Calculated properties

N on O's site in amorphous InGaZnO4, at an O site originally bonded to Zn at 1.92 Å, Zn at 1.95 Å, In at 2.09 Å, Zn at 2.22 Å
functional: HISS
remark: a learned potential made the glass; not checked against measurements, and a related check on crystals missed; a single hole may be bound too weakly; one site in one model
(+1/0) thermodynamic transition level below the conduction band edge: 1.48 eV
(0/-1) thermodynamic transition level below the conduction band edge: 0.82 eV
(+1/0) thermodynamic transition level above the valence band edge: 1.98 eV
(0/-1) thermodynamic transition level above the valence band edge: 2.64 eV

F on O's site in amorphous In-Ga-Zn oxide (In:Ga:Zn = 1:2:1), at an O site originally bonded to Ga at 1.84 Å, Ga at 1.93 Å, In at 2.10 Å, Zn at 2.30 Å
functional: HISS
remark: a learned potential made the glass; not checked against measurements; one site in one model
(+1/-1) thermodynamic transition level below the conduction band edge: 0.05 eV

H-occupied O vacancy in amorphous Ga-Zn oxide with Ga:Zn = 1:1, mean over sites
functional: r2SCAN
remark: a learned potential made the glass; not checked against measurements; the RPA puts such levels lower in energy; some of its traps are shallow in r2SCAN, and may ionise in a larger cell
(+1/-1) thermodynamic transition level below the conduction band edge: -0.40 eV
energy of the conduction band minimum relative to the (+1/-1) transition level, after any downhill hop at each charge: -0.45 eV

(O<sub>2</sub>)_i in amorphous In–Ga–Zn–O (In:Ga:Zn = 3:1:2), at a site beside a void where it rests at charge 0 as a triplet O2 molecule, with O bonded to no metal, and O bonded to no metal
functional: DD-PBE0
remark: a learned potential made the glass; not checked against measurements, and a related check on crystals missed; one site in one model
(0/-2) thermodynamic transition level below the conduction band edge: 0.37 eV
(0/-1) thermodynamic transition level below the conduction band edge: 0.61 eV
(-1/-2) thermodynamic transition level below the conduction band edge: 0.12 eV

O at an interstitial site in amorphous In-Ga-Zn oxide (In:Ga:Zn = 1:4:1 at. ratio), at a site where it rests at charge 0 as a peroxide ion, with O bonded to Ga at 1.92 Å, Ga at 1.95 Å, and O bonded to Ga at 2.03 Å, Zn at 2.06 Å
functional: HISS
remark: a learned potential made the glass; not checked against measurements, and a related check on crystals missed; one site in one model
(0/-2) thermodynamic transition level below the conduction band edge: 1.37 eV
(0/-2) thermodynamic transition level above the valence band edge: 2.62 eV

nitrogen incorporated in place of oxygen in an amorphous oxide of In, Ga and Zn in the atomic ratio 1:3:2, at an O site originally bonded to Ga at 1.87 Å, In at 2.07 Å, In at 2.07 Å
functional: r2SCAN
remark: a learned potential made the glass; not checked against measurements, and a related check on crystals missed; a single hole may be bound too weakly; one site in one model
(0/-1) thermodynamic transition level below the conduction band edge: 0.40 eV
(0/-1) thermodynamic transition level above the valence band edge: 1.24 eV

an O vacancy in amorphous Ga-Zn oxide (Ga:Zn = 5:1), 174-atom sample no. 7
functional: DD-PBE0
remark: a learned potential made the glass; not checked against measurements
depth of the thermodynamic transition level ε(+2/0) below the CBM, using the most stable site for each charge: 0.89 eV

fluorine incorporated in place of oxygen in an amorphous oxide of In, Ga and Zn in the atomic ratio 1:1:2, at an O site originally bonded to Ga at 1.80 Å, Ga at 1.88 Å, Zn at 1.96 Å
functional: HSE06
remark: a learned potential made the glass; not checked against measurements; one site in one model
(+1/-1) thermodynamic transition level below the conduction band edge: -0.45 eV

amorphous indium gallium oxide (3:1 In:Ga) with one O replaced by N, at an O site originally bonded to In at 2.15 Å, In at 2.16 Å, In at 2.17 Å, In at 2.21 Å
functional: DD-PBE0
remark: a learned potential made the glass; not checked against measurements, and a related check on crystals missed; a single hole may be bound too weakly; one site in one model; includes a lasting rearrangement of the glass
(+1/0) thermodynamic transition level below the conduction band edge: 1.24 eV
(+1/0) thermodynamic transition level above the valence band edge: 1.70 eV

nitrogen incorporated in place of oxygen in an amorphous oxide of In, Ga and Zn in the atomic ratio 2:2:1, at an O site originally bonded to In at 2.10 Å, In at 2.11 Å, In at 2.16 Å, In at 2.65 Å
functional: HSE06 (relaxed in HSE06)
remark: a learned potential made the glass; not checked against measurements, and a related check on crystals missed; one site in one model
(+1/0) thermodynamic transition level below the conduction band edge: 0.97 eV
(0/-1) thermodynamic transition level below the conduction band edge: 1.31 eV
(+1/-1) thermodynamic transition level above the valence band edge: 1.28 eV
(+1/0) thermodynamic transition level above the valence band edge: 1.45 eV
(0/-1) thermodynamic transition level above the valence band edge: 1.10 eV

interstitial O in amorphous In-Ga-Zn oxide (In:Ga:Zn = 4:2:3), at a site where it rests at charge 0 as a peroxide ion, with O bonded to Ga at 1.92 Å, Zn at 2.08 Å, and O bonded to Zn at 1.94 Å, Zn at 1.99 Å
functional: HISS
remark: a learned potential made the glass; not checked against measurements, and a related check on crystals missed; one site in one model
(0/-2) thermodynamic transition level below the conduction band edge: 1.25 eV
(0/-2) thermodynamic transition level above the valence band edge: 1.94 eV

O interstitial in amorphous In-Zn-O (In:Zn = 1:5), at a site where it rests at charge 0 as a peroxide ion, with O bonded to Zn at 1.99 Å, Zn at 2.01 Å, Zn at 2.30 Å, and O bonded to Zn at 1.96 Å, Zn at 2.05 Å
functional: HISS
remark: a learned potential made the glass; not checked against measurements, and a related check on crystals missed; a single hole may be bound too weakly; one site in one model
(0/-1) thermodynamic transition level below the conduction band edge: 0.12 eV
(-1/-2) thermodynamic transition level below the conduction band edge: 1.38 eV
(0/-1) thermodynamic transition level above the valence band edge: 2.69 eV
(-1/-2) thermodynamic transition level above the valence band edge: 1.43 eV

an adatom of K on free-standing monolayer h-BN
functional: r²SCAN+rVV10
remark: the conduction band edge is a weakly bound state; such values missed their lab check
(+1/0) thermodynamic transition level below the conduction band edge: 2.39 eV

an O vacancy in amorphous In-Ga-Zn oxide (In:Ga:Zn = 2:1:3), 162-atom sample no. 4
functional: r2SCAN
remark: a learned potential made the glass; not checked against measurements; the RPA puts such levels lower in energy; corrected for the glass's own relaxation
depth of the thermodynamic transition level ε(+2/0) below the CBM, using the most stable site for each charge: -0.68 eV

amorphous indium zinc oxide (2:1 In:Zn) with one O replaced by F, at an O site originally bonded to In at 2.11 Å, In at 2.14 Å, In at 2.16 Å, Zn at 2.39 Å
functional: HSE06 (relaxed in HSE06)
remark: a learned potential made the glass; not checked against measurements; one site in one model; includes a lasting rearrangement of the glass
(+1/-1) thermodynamic transition level below the conduction band edge: -1.02 eV

F on O's site in amorphous In-Ga-Zn oxide (In:Ga:Zn = 2:1:2), at an O site originally bonded to Ga at 1.78 Å, Ga at 1.91 Å, In at 2.15 Å
functional: r2SCAN
remark: a learned potential made the glass; not checked against measurements; one site in one model; in a larger cell the conduction band may take its electrons
(+1/-1) thermodynamic transition level below the conduction band edge: -1.37 eV